First-principles data

compound, system, functional, remark, result
aqueous cleavage of the Si-O bond of Si(OPO(OH)2)(OSiH3)2-OSiH3 (a cluster model of SiO2) by OH⁻, "3 added explicit waters, c(etchant) = 1 mol/L, along the associative path", PBE0-D3(BJ)/SMD//B3LYP-D4, this method missed its lab check, "Gibbs energy of the reactant complex relative to the separated reactants (25 °C) -80.9 kJ/mol; Gibbs energy of the first transition state relative to the separated reactants (Si-O forms and H transfer, 25 °C) -47.0 kJ/mol; Gibbs energy of the intermediate relative to the separated reactants (adduct, 25 °C) -55.4 kJ/mol; Gibbs energy of the second transition state relative to the separated reactants (Si-O breaks and H transfer, 25 °C) -37.2 kJ/mol; Gibbs energy of the product complex relative to the separated reactants (25 °C) -83.6 kJ/mol"
Ge-H bond cleavage in Ge(SiH₃)₂(OH)-H (SiGe cluster model) by aqueous HF₂⁻, "3 additional explicit water molecules, 1 M etchant, direct pathway without adduct formation", ωB97M-V/C-PCM//B3LYP-D4, this method missed its lab check, "Gibbs energy of the reactant complex relative to the separated reactants (25 °C) 22.3 kJ/mol; Gibbs energy of the transition state relative to the separated reactants (Ge-F forms, Ge-H breaks and H transfer, 25 °C) 110.7 kJ/mol; Gibbs energy of the product complex relative to the separated reactants (25 °C) -10.1 kJ/mol"
Si–N scission of a water-solvated silicon nitride cluster (Si(OH)₃-NHSiH₃) by HF in combination with the H₃O⁺ cation, "reactants plus 3 explicit H2O, preformed etchant complex conc. 1 M, associative mechanism", r2SCAN-D4/SMD//B3LYP-D4, this method missed its lab check, "Gibbs energy of the reactant complex relative to the separated reactants (25 °C) 12.1 kJ/mol; Gibbs energy of the first transition state relative to the separated reactants (Si-F forms and H transfer, 25 °C) 27.3 kJ/mol; Gibbs energy of the intermediate relative to the separated reactants (adduct, 25 °C) -18.1 kJ/mol; Gibbs energy of the second transition state relative to the separated reactants (Si-N breaks, 25 °C) -5.2 kJ/mol; Gibbs energy of the product complex relative to the separated reactants (25 °C) -62.6 kJ/mol"
aqueous cleavage of the Si-O bond of Si(CH(CH3)2)(OH)2-OSiH3 (a cluster model of a low-k film or a silane's monolayer) by OH⁻, "3 added explicit waters, c(etchant) = 1 mol/L, along the associative path", LC-ωPBE-D3(BJ)/SMD//B3LYP-D4, this method missed its lab check, "Gibbs energy of the reactant complex relative to the separated reactants (25 °C) -5.7 kJ/mol; Gibbs energy of the first transition state relative to the separated reactants (Si-O forms, 25 °C) 55.8 kJ/mol; Gibbs energy of the intermediate relative to the separated reactants (adduct, 25 °C) 41.8 kJ/mol; Gibbs energy of the second transition state relative to the separated reactants (Si-O breaks, 25 °C) 51.5 kJ/mol; Gibbs energy of the product complex relative to the separated reactants (25 °C) 0.8 kJ/mol"
"the aqueous cleavage of the Si-O bond of Si(CH3)-O at a corner of the cage Si4O6, whose other corners bear H (a cluster model of a low-k organosilicate) by H3PO4", "3 further explicit waters, etchant at 1 mol/L, associative path", ωB97M-V/C-PCM//B3LYP-D4, this method missed its lab check, "Gibbs energy of the reactant complex relative to the separated reactants (25 °C) 36.4 kJ/mol; Gibbs energy of the intermediate relative to the separated reactants (adduct, 25 °C) 68.4 kJ/mol; Gibbs energy of the second transition state relative to the separated reactants (Si-O breaks and 2 H transfers, 25 °C) 78.0 kJ/mol; Gibbs energy of the product complex relative to the separated reactants (25 °C) -48.8 kJ/mol"
aqueous oxidation of the Si-Si bond of SiH(OH)-SiH2 in the ring SiH(OH)(SiH2)3 (a cluster model of amorphous silicon) by HO2⁻, "stepwise oxidative pathway, 1 M etchant, 3 added explicit waters", ωB97M-V/C-PCM//B3LYP-D4, this method missed its lab check, "Gibbs energy of the reactant complex relative to the separated reactants (25 °C) -17.9 kJ/mol; Gibbs energy of the first transition state relative to the separated reactants (Si-O forms, 25 °C) 5.7 kJ/mol; Gibbs energy of the intermediate relative to the separated reactants (adduct, 25 °C) -26.4 kJ/mol; Gibbs energy of the second transition state relative to the separated reactants (Si-O forms, Si-Si breaks, O-O breaks and H transfer, 25 °C) -13.5 kJ/mol; Gibbs energy of the product complex relative to the separated reactants (25 °C) -579.2 kJ/mol"
HF-mediated hydrolytic cleavage of the Si–Si bond of the silicon model cluster Si(SiH₃)(OH)₂-SiH₃ in water, "3 additional explicit water molecules, 1 M etchant, direct pathway without adduct formation", ωB97M-V/SMD//B3LYP-D4, this method missed its lab check, "Gibbs energy of the reactant complex relative to the separated reactants (25 °C) 25.2 kJ/mol; Gibbs energy of the first transition state relative to the separated reactants (Si-O forms, Si-Si breaks and H transfer, 25 °C) 99.2 kJ/mol; Gibbs energy of the intermediate relative to the separated reactants (with the bond broken and a new group on the center, 25 °C) 93.9 kJ/mol; Gibbs energy of the second transition state relative to the separated reactants (2 H transfers, 25 °C) 95.0 kJ/mol; Gibbs energy of the product complex relative to the separated reactants (25 °C) -88.5 kJ/mol"
rupture of the SiH-Si backbond by OH⁻ in an aqueous medium at a dimer of Si(100) modeled as a Si9 cage with H termination, "3 added explicit waters, c(etchant) = 1 mol/L, along the associative path", r2SCAN-D4/SMD//B3LYP-D4, this method missed its lab check, "Gibbs energy of the reactant complex relative to the separated reactants (25 °C) 30.7 kJ/mol; Gibbs energy of the first transition state relative to the separated reactants (Si-O forms, 25 °C) 49.6 kJ/mol; Gibbs energy of the first intermediate relative to the separated reactants (adduct, 25 °C) 32.8 kJ/mol; Gibbs energy of the second transition state relative to the separated reactants (Si-Si breaks, 25 °C) 50.5 kJ/mol; Gibbs energy of the second intermediate relative to the separated reactants (with the bond broken and a new group on the center, 25 °C) 30.1 kJ/mol; Gibbs energy of the third transition state relative to the separated reactants (H transfer, 25 °C) 24.7 kJ/mol"
aqueous cleavage of the Si-O bond of SiF2-O in the ring SiF2O(SiH2O)4 (a cluster model of SiO2) by water (helped by H3PO4), "3 added explicit waters, c(etchant) = 1 mol/L, along the associative path", LC-ωPBE-D3(BJ)/SMD//B3LYP-D4, this method missed its lab check, "Gibbs energy of the reactant complex relative to the separated reactants (25 °C) 20.8 kJ/mol; Gibbs energy of the first transition state relative to the separated reactants (Si-O forms and H transfer, 25 °C) 45.9 kJ/mol; Gibbs energy of the first intermediate relative to the separated reactants (adduct, 25 °C) 39.7 kJ/mol; Gibbs energy of the second intermediate relative to the separated reactants (adduct, 25 °C) 38.6 kJ/mol; Gibbs energy of the third transition state relative to the separated reactants (Si-O breaks, 25 °C) 57.8 kJ/mol; Gibbs energy of the product complex relative to the separated reactants (25 °C) 19.6 kJ/mol"
hydrolytic cleavage of the silicon–oxygen bond of the SiO₂ model compound Si(OH)₃-OSi(OH)₃ by H₃O⁺ in aqueous acid, "1 further explicit water, etchant at 1 mol/L, associative path", PBE0-D3(BJ)/SMD//B3LYP-D4, "this method missed its lab check; with so few waters the separated reactants lie too high, so the etchant seems too reactive", "Gibbs energy of the reactant complex relative to the separated reactants (25 °C) 16.8 kJ/mol; Gibbs energy of the intermediate relative to the separated reactants (adduct, 25 °C) 78.3 kJ/mol; Gibbs energy of the second transition state relative to the separated reactants (Si-O breaks and H transfer, 25 °C) 84.9 kJ/mol; Gibbs energy of the product complex relative to the separated reactants (25 °C) 38.2 kJ/mol"
breaking of the Si-N bond by HF₂⁻(aq) in SiN_x modeled as the cluster Si(NH₂)₂F-NHSiH₃, "2 added explicit waters, c(etchant) = 1 mol/L, along the associative path", r2SCAN-D4/SMD//B3LYP-D4, this method missed its lab check, "Gibbs energy of the reactant complex relative to the separated reactants (25 °C) 17.4 kJ/mol; Gibbs energy of the first transition state relative to the separated reactants (Si-F forms, 25 °C) 43.9 kJ/mol; Gibbs energy of the first intermediate relative to the separated reactants (adduct, 25 °C) 0.6 kJ/mol; Gibbs energy of the second transition state relative to the separated reactants (2 H transfers, 25 °C) -1.7 kJ/mol; Gibbs energy of the second intermediate relative to the separated reactants (adduct, 25 °C) -35.7 kJ/mol; Gibbs energy of the third transition state relative to the separated reactants (Si-F forms, 25 °C) 22.3 kJ/mol"
reaction of the HF₂⁻ anion with In(OH)₂(H₂O)–AsH₂ (model compound for InAs) that cleaves the In–As linkage in water, "3 additional explicit water molecules, 1 M etchant, pathway in which the metal first binds the incoming group", LC-ωPBE-D3(BJ)/SMD//B3LYP-D4, this method missed its lab check; includes the metal's uptake of water; the metal may hold too few waters, "Gibbs energy of the reactant complex relative to the separated reactants (25 °C) -11.0 kJ/mol; Gibbs energy of the first transition state relative to the separated reactants (In-F forms, 25 °C) 10.7 kJ/mol; Gibbs energy of the first intermediate relative to the separated reactants (with the bond whole and a new group other than water on the metal, 25 °C) -14.2 kJ/mol; Gibbs energy of the second transition state relative to the separated reactants (H transfer, 25 °C) 49.4 kJ/mol; Gibbs energy of the second intermediate relative to the separated reactants (with the bond whole and a new group other than water on the metal, 25 °C) 14.6 kJ/mol; Gibbs energy of the third transition state relative to the separated reactants (In-F forms, 25 °C) 40.9 kJ/mol"
Si-N cleavage reaction in the SiN_x wet etch by aqueous HF (model cluster SiF₃-N(SiH₃)₂), "3 added explicit waters, c(etchant) = 1 mol/L, along the associative path", ωB97M-V/C-PCM//B3LYP-D4, this method missed its lab check, "Gibbs energy of the reactant complex relative to the separated reactants (25 °C) 32.9 kJ/mol; Gibbs energy of the first transition state relative to the separated reactants (Si-F forms and 2 H transfers, 25 °C) 44.6 kJ/mol; Gibbs energy of the first intermediate relative to the separated reactants (adduct, 25 °C) 19.3 kJ/mol; Gibbs energy of the second transition state relative to the separated reactants (H transfer, 25 °C) 33.6 kJ/mol; Gibbs energy of the second intermediate relative to the separated reactants (adduct, 25 °C) 4.3 kJ/mol; Gibbs energy of the third transition state relative to the separated reactants (Si-O forms, 25 °C) 17.7 kJ/mol"
aqueous cleavage of the Si-O bond of Si(OH)3-OAl(OH)3⁻ (a cluster model of a silicate of Al) by HF2⁻, "3 added explicit waters, c(etchant) = 1 mol/L, along the associative path", r2SCAN-D4/SMD//B3LYP-D4, "this method missed its lab check; continuum solvation is poor at so high a charge; includes the metal's uptake of water; the metal may hold too few waters; forms with a further bridge, which can be much lower, were left out", "Gibbs energy of the reactant complex relative to the separated reactants (25 °C) -13.2 kJ/mol; Gibbs energy of the first transition state relative to the separated reactants (Si-F forms, 25 °C) 45.5 kJ/mol; Gibbs energy of the first intermediate relative to the separated reactants (adduct, 25 °C) 41.7 kJ/mol; Gibbs energy of the second transition state relative to the separated reactants (2 H transfers, 25 °C) 44.0 kJ/mol; Gibbs energy of the second intermediate relative to the separated reactants (adduct, 25 °C) 26.9 kJ/mol; Gibbs energy of the third transition state relative to the separated reactants (Si-O breaks, 25 °C) 31.9 kJ/mol"
aqueous cleavage of the Si-O bond of Si(OH)3-OAl(OH)3⁻ (a cluster model of a silicate of Al) by OH⁻, "3 added explicit waters, c(etchant) = 1 mol/L, along the associative path", ωB97M-V/C-PCM//B3LYP-D4, "this method missed its lab check; continuum solvation is poor at so high a charge; includes the metal's uptake of water; the metal may hold too few waters; forms with a further bridge, which can be much lower, were left out", "Gibbs energy of the reactant complex relative to the separated reactants (25 °C) 1.9 kJ/mol; Gibbs energy of the first transition state relative to the separated reactants (Si-O forms, 25 °C) 53.6 kJ/mol; Gibbs energy of the first intermediate relative to the separated reactants (adduct, 25 °C) 45.5 kJ/mol; Gibbs energy of the second intermediate relative to the separated reactants (adduct, 25 °C) 72.0 kJ/mol; Gibbs energy of the product complex relative to the separated reactants (25 °C) 17.6 kJ/mol"
aqueous Ti-O scission with H₃PO₄ as the etching species (TiF₃-OTi(OH)₃ cluster for TiO₂), "3 additional explicit water molecules, 1 M etchant, pathway in which the metal first binds the incoming group", PBE0-D3(BJ)/SMD//B3LYP-D4, "this method missed its lab check; includes the metal's uptake of water; the metal may hold too few waters; forms with a further bridge, which can be much lower, were left out", "Gibbs energy of the reactant complex relative to the separated reactants (25 °C) -18.2 kJ/mol; Gibbs energy of the first transition state relative to the separated reactants (Ti-O forms and H transfer, 25 °C) 3.9 kJ/mol; Gibbs energy of the first intermediate relative to the separated reactants (with the bond whole and a new group other than water on the metal, 25 °C) -36.2 kJ/mol; Gibbs energy of the second transition state relative to the separated reactants (H transfer, 25 °C) -17.7 kJ/mol; Gibbs energy of the second intermediate relative to the separated reactants (with the bond whole and a new group other than water on the metal, 25 °C) -19.9 kJ/mol; Gibbs energy of the third transition state relative to the separated reactants (Ti-O breaks, 25 °C) 8.8 kJ/mol"
aqueous cleavage of the Si-Ge bond of Si(OSiH3)2(GeH3)-GeH3 (a cluster model of SiGe under its native oxide) by water, "model with 3 extra explicit waters, reacting directly in pure water without forming an adduct", ωB97M-V/C-PCM//B3LYP-D4, this method missed its lab check, "Gibbs energy of the reactant complex relative to the separated reactants (25 °C) 36.8 kJ/mol; Gibbs energy of the first transition state relative to the separated reactants (Si-O forms, Si-Ge breaks and H transfer, 25 °C) 81.0 kJ/mol; Gibbs energy of the intermediate relative to the separated reactants (with the bond broken and a new group on the center, 25 °C) 58.9 kJ/mol; Gibbs energy of the product complex relative to the separated reactants (25 °C) -80.7 kJ/mol"
the aqueous cleavage of the Ge-H bond of GeH2(SiH3)-H (a cluster model of SiGe) by HF, "3 further explicit waters, etchant at 1 mol/L, direct path with no adduct", DLPNO-CCSD(T)/CBS//B3LYP-D4 plus ωB97M-V/SMD solvation, this method missed its lab check, "Gibbs energy of the reactant complex relative to the separated reactants (25 °C) 30.9 kJ/mol; Gibbs energy of the transition state relative to the separated reactants (Ge-F forms, Ge-H breaks and 4 H transfers, 25 °C) 167.0 kJ/mol; Gibbs energy of the product complex relative to the separated reactants (25 °C) 23.7 kJ/mol"
the aqueous cleavage of the B-O bond of B(OH)2-OSi(OH)3 (a cluster model of borosilicate glass) by H3PO4 with H3O⁺, "3 further explicit waters, etchant at 1 mol/L, its parts already together, associative path", ωB97M-V/C-PCM//B3LYP-D4, this method missed its lab check, "Gibbs energy of the reactant complex relative to the separated reactants (25 °C) 7.4 kJ/mol; Gibbs energy of the first transition state relative to the separated reactants (B-O forms, 25 °C) 45.0 kJ/mol; Gibbs energy of the first intermediate relative to the separated reactants (adduct, 25 °C) 45.1 kJ/mol; Gibbs energy of the second intermediate relative to the separated reactants (adduct, 25 °C) 61.0 kJ/mol; Gibbs energy of the product complex relative to the separated reactants (25 °C) 42.4 kJ/mol"
acidic hydrolysis of the Si-Si bond of Si(SiH₃)₂(OH)-SiH₃ (Si cluster model) by H₃O⁺(aq), "3 additional explicit water molecules, 1 M etchant, direct pathway without adduct formation", PBE0-D3(BJ)/SMD//B3LYP-D4, "this method missed its lab check; probably too high, as the hydronium must stay beside the bond", "Gibbs energy of the reactant complex relative to the separated reactants (25 °C) 21.7 kJ/mol; Gibbs energy of the transition state relative to the separated reactants (Si-O forms, Si-Si breaks and 3 H transfers, 25 °C) 159.8 kJ/mol; Gibbs energy of the product complex relative to the separated reactants (25 °C) -28.6 kJ/mol"
aqueous oxidation of the Si-H bond of Si(OSiH3)3-H (a cluster model of silicon's native oxide) by HO2⁻, "stepwise oxidative pathway, 1 M etchant, 3 added explicit waters", LC-ωPBE-D3(BJ)/SMD//B3LYP-D4, this method missed its lab check, "Gibbs energy of the reactant complex relative to the separated reactants (25 °C) 27.6 kJ/mol; Gibbs energy of the first transition state relative to the separated reactants (Si-O forms, 25 °C) 36.2 kJ/mol; Gibbs energy of the intermediate relative to the separated reactants (adduct, 25 °C) 4.3 kJ/mol; Gibbs energy of the second transition state relative to the separated reactants (H-O forms, Si-H breaks, O-O breaks and H transfer, 25 °C) 87.9 kJ/mol; Gibbs energy of the product complex relative to the separated reactants (25 °C) -460.2 kJ/mol"
Si–Si bond cleavage by aqueous OH⁻ at the (111)-like Si(OH)-Si corner site of the H-terminated Si10 cage cluster, "3 additional explicit water molecules, 1 M etchant, direct pathway without adduct formation", LC-ωPBE-D3(BJ)/SMD//B3LYP-D4, this method missed its lab check, "Gibbs energy of the reactant complex relative to the separated reactants (25 °C) -15.1 kJ/mol; Gibbs energy of the first transition state relative to the separated reactants (Si-O forms, Si-Si breaks and H transfer, 25 °C) 72.7 kJ/mol; Gibbs energy of the intermediate relative to the separated reactants (with the bond broken and a new group on the center, 25 °C) 30.0 kJ/mol; Gibbs energy of the second transition state relative to the separated reactants (H transfer, 25 °C) 33.4 kJ/mol; Gibbs energy of the product complex relative to the separated reactants (25 °C) -63.6 kJ/mol"
attack of an F⁻ ion on GeH(GeH₃)F–H (a cluster mimicking germanium) with Ge–H bond cleavage under aqueous conditions, "3 added explicit waters, c(etchant) = 1 mol/L, along the associative path", ωB97M-V/SMD//B3LYP-D4, this method missed its lab check, "Gibbs energy of the reactant complex relative to the separated reactants (25 °C) 36.3 kJ/mol; Gibbs energy of the intermediate relative to the separated reactants (adduct, 25 °C) 18.6 kJ/mol; Gibbs energy of the second transition state relative to the separated reactants (Ge-H breaks and H transfer, 25 °C) 163.2 kJ/mol; Gibbs energy of the product complex relative to the separated reactants (25 °C) -2.5 kJ/mol"
the aqueous cleavage of the Si-O bond of SiF3-OSi(OSiH3)3 (a cluster model of SiO2) by HF with H3O⁺, "3 further explicit waters, etchant at 1 mol/L, its parts already together, associative path", PBE0-D3(BJ)/SMD//B3LYP-D4, this method missed its lab check, "Gibbs energy of the reactant complex relative to the separated reactants (25 °C) 33.8 kJ/mol; Gibbs energy of the first transition state relative to the separated reactants (Si-F forms and H transfer, 25 °C) 47.7 kJ/mol; Gibbs energy of the first intermediate relative to the separated reactants (adduct, 25 °C) 32.3 kJ/mol; Gibbs energy of the second transition state relative to the separated reactants (Si-O forms, 25 °C) 50.4 kJ/mol; Gibbs energy of the second intermediate relative to the separated reactants (adduct, 25 °C) 44.1 kJ/mol; Gibbs energy of the third intermediate relative to the separated reactants (adduct, 25 °C) 34.9 kJ/mol"